* LaPt2Si2 (I4/mmm): r²SCAN bulk modulus 136 GPa
* NaCoPt₂O₆ (R3): r²SCAN bulk modulus 69 GPa
* Eu3BN3 (P4/mmm): r²SCAN bulk modulus 84 GPa
* Eu2IrCu3 (R-3m): r²SCAN bulk modulus 99 GPa